First-principles data

compound; space group; functional; remark; result
orthorhombic Ba3CuAu3; Imm2; r²SCAN; metallic, and in good metals electrons carry most of the heat; "B/G 2.18; longitudinal wave velocity 2.60 km/s; vt 1.39 km/s; vm 1.55 km/s; θD 147 K; minimum lattice contribution to the thermal conductivity 0.30 W/m-K"
diaspore (AlO(OH)); Pnma; r²SCAN; -; "C44 99.6 GPa; C55 121 GPa; C66 132 GPa"